{"compound": "gaseous OsBr4⁻", "system": "quartet, anion of: osmium tetrabromide", "method": "ωB97X-D3(BJ)", "E_ZPE [eV]": 0.084, "lowest harmonic vibrational wavenumber [cm^-1]": 21, "max. harmonic vib. freq. [cm^-1]": 254}
{"compound": "incoming Cl atom adsorbed on Mo(110) with 5.3 O per nm² already on the surface", "system": "surface cell area 1.12 nm²", "method": "rev-vdW-DF2", "q_ads (Bader) [e]": -0.55, "work function change upon adsorption, ΔΦ [eV]": 0.05, "highest harmonic vibrational frequency of the adsorbate [cm^-1]": 242}
{"compound": "clean Cu(111)", "system": "ordered monolayer of the thiol C8H18S (R-SH → RS* + ½ H2, R = octyl), 5.21 molecules per square nanometre, with 2 in the computational cell", "method": "r2SCAN+rVV10 on rev-vdW-DF2 geometries", "remark": "this kind of calculation missed its lab check; without the metal adatoms that real thiolates bind; such changes were mostly too negative", "work function change upon coating [eV]": -1.45}
{"compound": "3C-SiC", "space_group": "F-43m", "system": "Sr on C's site, charge +4", "method": "r²SCAN", "Sr–Si distance to the 4 nearest Si neighbors [Å]": 2.69}
{"compound": "[Ni(C2H4NO2)(H2O)4]⁺(aq)", "system": "octahedral, triplet, ligand bound by 1 amine N and 1 carboxyl O; ligand, in any protonation state: glycinate", "method": "ωB97M-V/SMD//B3LYP-D4 with no outer waters", "highest occupied orbital eigenvalue εH [eV]": -9.726, "lowest unoccupied molecular orbital (LUMO) energy (state may be diffuse) [eV]": 0.497, "ΔE_solv (continuum model) [kJ/mol]": -411.3, "dipole moment μ about the centre of mass [D]": 16.74}
{"compound": "clean Ru(0001)", "system": "band of the C-H stretch of CH2 bonded to C and three Ru (the lower in wavenumber of 2 such; one mode per cell) at the reacting site before the step Et* + H* → C2H6 (earlier: C2H6 dissociates at a bond to H), cell area 1.0 nm²", "method": "GGA-PBEsol", "remark": "not checked against measurements", "infrared band strength per cell for out-of-plane polarisation [km/mol]": 5.6}
{"compound": "InGaZnO4", "space_group": "P2/m", "system": "Sn on Ga's site next to a vacancy of O, with its cations ordered, on the O site with 1 Ga + 3 In neighbours at a mean 2.15 Å, net spin 0 μB at charge +3 and 1 μB at charge +2, in a metastable form at charge +2", "method": "HISS", "remark": "one charge is never the lowest (negative U); the pair isn't bound at some charges; such values missed their lab check", "vertical defect-to-conduction-band transition energy, initial charge +2 [eV]": 3.44, "vertical emission energy for recombination of a valence band hole with the defect in charge state +2 [eV]": 0.61}
{"compound": "fcc gold", "system": "migration of the boron interstitial, path: the lowest for long-range travel", "method": "GGA-PBEsol", "remark": "this method missed its lab check", "migration barrier at a hydrostatic volumetric strain of -1.5% [eV]": 0.807, "migration barrier at a hydrostatic volumetric strain of +1.5% [eV]": 0.708, "minimum hopping barrier among orientations at ε_biaxial = -2% in the (111) plane [eV]": 0.674, "activation energy for migration in the most favorable orientation, uniaxially stressed along [100] to -1% strain [eV]": 0.753, "activation energy for migration in the most favorable orientation, uniaxially stressed along [100] to +1% strain [eV]": 0.748}
{"compound": "amorphous gallium zinc oxide with an atomic Ga:Zn ratio of 1:5", "system": "O atom (bonded to 1 Ga and 3 Zn; 3.49 Å from the defect) at an O vacancy holding one H (charge -1; as H on metal; the missing O was bonded to 4 Zn; nearest metals Zn at 1.7 Å, Zn at 2.1 Å, Zn at 2.2 Å, Zn at 2.7 Å and Ga at 3.1 Å)", "method": "r²SCAN", "remark": "not checked against measurements; a learned potential made the glass; it may ionize in a larger cell; metals trap two of the electrons, and in HSE06 such forms are almost never as stable as charge +1; without the cell's charged background, about 0.2 eV higher per unit of positive charge; with the core hole its sign may differ", "initial-state oxygen 1s core-electron binding energy minus its mean value in the film without defects [eV]": -0.22, "change in the atom's initial-state O 1s binding energy on introducing the defect [eV]": -0.07}
{"compound": "3C-SiC crystal (F-43m) with 3.0×10²¹ antimony atoms per cubic centimeter incorporated on 6.25% of its carbon sites", "system": "periodic dopants in the neutral charge state, lattice vectors of the r2SCAN-relaxed undoped host, spin-orbit effects omitted", "method": "TASK on r2SCAN geometries", "remark": "not checked against measurements", "number of conduction electrons per impurity atom": 1}
{"compound": "the reaction CH2* → CH* + H* on Ir(111) precovered with 5.8 I per nm²", "system": "1.03 nm² cell", "method": "r2SCAN+rVV10//rev-vdW-DF2", "remark": "the same calculation in rev-vdW-DF2 missed its lab check on clean surfaces' barriers; an adsorbed state may be short-lived; the saddle is mainly another motion than the bond's breaking", "transition-state energy relative to the adsorbed reactant [eV]": 0.10}
{"compound": "gas-phase reaction [Al(SiH3)3]2 → 2 Al(SiH3)3", "method": "PBE0-D3(BJ)", "remark": "not checked against measurements", "dissociation enthalpy at 298 K [kJ/mol]": 139.9, "ΔrS(298 K, 1 bar) [J/(mol K)]": 238}
{"compound": "low-cristobalite SiO2 (101) facet terminated by single silanols at 4.9/nm²", "system": "C atom (in C4H12NO3Si; bonded to 2 H, O and Si) of the adsorbed product of the step O-SiMe2(NMe2)* + O3 → O-SiMe(NMe2)(CH2-OOOH)* (earlier: SiMe2(NMe2)2 binds at O-H and loses NMe2 as HNMe2), surface coverage 0.61 nm⁻²", "method": "r2SCAN ΔSCF on r2SCAN+rVV10 geometries", "remark": "its lab check passed, but had no case like this; the product may have lower forms", "carbon 1s ionisation energy referred to the adsorbate-free surface's vacuum level after calibration against a single measured line [eV]": 291.57}
{"compound": "monoclinic hafnium(IV) oxide", "system": "boron at an interstitial site, charge +2, spin 1/2, about C1 symmetry, nucleus: B with 3 O at 1.44 to 1.48 Å and 3 Hf at 2.60 to 2.71 Å, part of the defect and with the most spin", "method": "HSE", "remark": "this charge is never the stable one; in a test radical the isotropic part was over 25% off the all-electron value", "principal ¹¹B hyperfine coupling constant of smallest magnitude [MHz]": 259, "principal ¹¹B hyperfine coupling constant with the second-largest absolute value [MHz]": 261, "principal ¹¹B hyperfine coupling constant with the largest absolute value [MHz]": 349, "core-polarization contribution to the ¹¹B isotropic hyperfine coupling constant [MHz]": -32.0}
{"compound": "β-trisilicon tetranitride", "system": "nitrogen-on-silicon antisite, spin magnetic moments of 1 and 0 μB in charge states 0 and -1, respectively, metastable in charge state 0", "method": "r²SCAN", "remark": "this method missed its lab check", "charge-state transition level (0/1-) referenced to the VBM [eV]": 1.13, "charge-state transition level (0/1-) under the CBM [eV]": 3.86}
{"compound": "amorphous In2O3", "system": "O atom (bonded to 3 In; 2.76 Å from the defect) at interstitial H (charge +1; as a hydroxyl; nearest metals In at 2.6 Å, In at 2.7 Å, In at 2.8 Å, In at 2.9 Å and In at 3.1 Å)", "method": "HSE06 on r2SCAN geometries", "remark": "such values missed their lab check; a learned potential made the glass", "¹⁷O QCC (C_Q) [MHz]": 3.15}
{"compound": "H2O/2OH defect from one additional water molecule in amorphous In-Ga-Zn-O (cation composition 5:1:6)", "system": "at a site beside a void where it rests at charge 0 as two hydroxyls, with O bonded to Zn at 1.99 Å, In at 2.30 Å, In at 2.47 Å, and O bonded to Zn at 2.01 Å, Zn at 2.03 Å, In at 2.16 Å, Fermi level at the conduction band minimum, against water vapour", "method": "HISS", "remark": "a learned potential made the glass; not checked against measurements, and a related check on crystals missed; without dispersion; one site in one model", "defect formation energy, q = 0 [eV]": -1.60}
{"compound": "zinc-blende GaAs", "space_group": "F-43m", "system": "H on As's site, charge -2, H relaxed off the site, like an interstitial beside a vacancy, no free-carrier scattering, 1e20 defects/cm³", "method": "r2SCAN + T-matrix and Boltzmann transport", "remark": "this method missed its lab check on dopants that give free carriers; the defect's scattering is probably a little low; may not be converged in the phonon mesh; rough, as an atom is too loosely held to be harmonic", "κ_lat at 300 K with boundary scattering (L = 20 nm) [W m⁻¹ K⁻¹]": 4.26, "κ_lat at 300 K with boundary scattering (L = 100 nm) [W m⁻¹ K⁻¹]": 6.39, "κ_lat at 300 K with boundary scattering (L = 1000 nm) [W m⁻¹ K⁻¹]": 7.88}
{"compound": "freestanding 6-cation-layer (-201) slab cleaved from bulk C2/m β-Ga2O3", "system": "1 NH3 adsorbed per side per 45 Å², (2×1) surface unit cell, indices of the 12.2 × 3.0 × 5.8 Å bulk cell", "method": "LDA on r2SCAN+rVV10 geometries", "remark": "not checked against measurements", "surface energy per unit area (mean of both faces, relative to the crystal and free NH3 at 0 K) [J m-2]": 0.60, "energy relative to the bulk β (C2/m) phase and free NH3 at 0 K [meV per cation]": 140.4, "ΔE per adsorbed NH3 with respect to the clean film (negative when adsorption is favored) [eV]": -1.323}
{"compound": "gas-phase dissociative ionization e⁻ + Cu(NH2)(acac) → Cu(NH2)⁺ + acac + 2 e⁻", "system": "acac: acetylacetonato", "method": "PBE0-D3(BJ)//ωB97X-D3(BJ)", "remark": "not checked against measurements", "thermodynamic threshold energy at 0 K [eV]": 11.17}
{"compound": "the gas-phase dissociation IF6⁻ → IF5⁻ + F", "method": "ωB97M-V//ωB97X-D3(BJ)", "remark": "not checked against measurements", "reaction energy for dissociation at 0 K [eV]": 3.70}
{"compound": "polar orthorhombic (Pca21) Hf0.5Zr0.5O2 with Er on 12.5% of the cation sites and compensating vacancies on 3.12% of the O sites", "system": "stress-free, one quasi-random Hf14Zr14Er4O62 cell", "method": "r2SCAN+rVV10", "average effective coordination number of Er": 6.8, "average length of bonds to Er [Å]": 2.278, "average effective coordination number of Hf": 6.5, "average length of bonds to Hf [Å]": 2.121, "average effective coordination number of Zr": 6.6, "average length of bonds to Zr [Å]": 2.142}
{"compound": "Al substituting for Sc at the Σ11 (113)[1-10] symmetric tilt grain boundary in L12 Al3Sc", "system": "0.9 solute atoms/nm²", "method": "RPBE", "remark": "not checked against measurements", "E_seg at the most stable site vs. the same site type in bulk Al3Sc (negative if bound) [eV]": -0.84}
{"compound": "Ru_i in amorphous Ta2O5", "system": "ensemble mean over amorphous models, lowest-energy site in each", "method": "r²SCAN", "remark": "not checked against measurements; a learned potential made the glass", "charge-state transition level (4+/3+) referenced to the VBM [eV]": 1.44, "charge-state transition level (3+/2+) referenced to the VBM [eV]": 2.01, "charge-state transition level (2+/1+) referenced to the VBM [eV]": 2.51, "charge-state transition level (1+/0) referenced to the VBM [eV]": 2.61}
{"compound": "hydroxylated α-Al2O3(0001), with 15.3 bridging OH per nm²", "system": "band of the bend of CH bonded to two C (mixed with the bend of OH bonded to two Al and Hf; the 5th highest in wavenumber of 7 such; one mode per cell) at the reacting site after the step O-H* + Hf(MeCp)2Me(OMe) → O-Hf(MeCp)2(OMe)* + CH4, 1.4 nm² cell", "method": "r2SCAN+rVV10", "remark": "not checked against measurements; the product may have lower forms", "infrared band strength per cell for out-of-plane polarisation [km/mol]": 3.0}
{"compound": "amorphous SiC:H with a hydrogen content of 42 at.% (simulation cell Si40C44H60)", "system": "reaction Si-Si + NH3 → Si-NH2 + H-Si of one molecule with one Si-Si bond, at a single typical bond 2.33 Å long, where the attacked atom has 1 Si–H, 1 Si–C and 2 Si–Si bonds and the leaving atom has 3 Si–C and 1 Si–Si, its back-bonds at 99°, 103° and 114° to the reacting bond", "method": "r2SCAN+rVV10", "remark": "not checked against measurements; the glass is a bond-switching model; other bonds change too", "energy of the molecular precursor state relative to the gas-phase molecule plus the empty glass [eV]": 1.06}
{"compound": "non-crystalline In–Ga–Zn oxide with [In]:[Ga]:[Zn] = 3:1:2", "system": "O atom (neighbours In at 2.13 Å (which has 6 O), In at 2.15 Å (6 O), In at 2.18 Å (5 O)), quenched structure 2, no defects, broadening of 1 eV, energy axis shifted so the ZnO peak matches experiment", "method": "r2SCAN with a full core hole", "remark": "such values missed their lab check; a learned potential made the glass", "oxygen K-edge XAS onset (0.25 Mb cross-section threshold) [eV]": 530.79, "O K-edge XAS intensity-weighted average energy (IWAE, 528–548 eV) [eV]": 537.80, "energy of the 1st of 3 peaks in the oxygen K-edge X-ray absorption spectrum [eV]": 533.0, "O K-edge absorption peak energy (2nd of 3 peaks) [eV]": 535.1, "energy of the 3rd of 3 peaks in the O K-edge XAS spectrum [eV]": 539.0}
{"compound": "non-crystalline In–Ga–Zn oxide with [In]:[Ga]:[Zn] = 4:1:1", "system": "O atom (bonded to 2 In and 2 Zn; 2.46 Å from the defect) at an O vacancy (charge +2; the missing O was bonded to 2 In and 2 Zn; nearest metals In at 2.0 Å, Zn at 2.4 Å, In at 2.7 Å, Zn at 2.8 Å and In at 3.4 Å)", "method": "r²SCAN", "remark": "such values missed their lab check; a learned potential made the glass; includes a lasting rearrangement of the glass", "¹⁷O QCC (C_Q) [MHz]": -2.61, "η (EFG)": 0.42}
{"compound": "dissociation of adsorbed SiH3SiH2 into adsorbed SiH3 and SiH2 on the Si-terminated (112) surface of tetragonal MoSi2", "method": "rev-vdW-DF2", "transition-state Si–Si bond length for the bond being broken [Å]": 2.40, "transition-state imaginary-mode wavenumber with immobile slab atoms, sign dropped [cm^-1]": 85, "net Bader charge of the adsorbate at the transition state [e]": 0.01, "ZPE(TS) − ZPE(reactant state) [eV]": -0.02}
{"compound": "trigonal Te", "space_group": "P3121", "system": "interstitial Si", "method": "r2SCAN+rVV10", "remark": "a lower state may be missing; the spin is unsure", "unpaired electron count at charge +2": 0.0, "unpaired electron count at charge +1": 1, "unpaired electron count at charge 0": 0.0, "local magnetic moment on the Si atom in charge state +1, within its PAW sphere [Bohr magnetons]": 0.02}
{"compound": "face-centred cubic aluminum (111) with a thin melt-quenched TiN cap layer", "system": "layer areal density 43 atoms/nm², average of 2 samples, 111 Å² in-plane cell", "method": "r²SCAN", "remark": "a learned potential made the layer", "mean Al-N bond length between added atoms and substrate [Å]": 1.94, "mean Al-Ti bond length between added atoms and substrate [Å]": 2.88}
{"compound": "LiZrSe2", "space_group": "P-3m1", "method": "r²SCAN", "remark": "the lattice has imaginary phonons at 295 K in one or more functionals", "lattice parameter a [Å]": 3.744, "c lattice constant [Å]": 6.667}